Crystal & Symmetry & Method & Average volume per atom [Å^3/atom] \\
\hline
La$_4$O$_4$(SeO$_3$)Se & P$\bar{1}$ & r2SCAN meta-GGA & 17.8 \\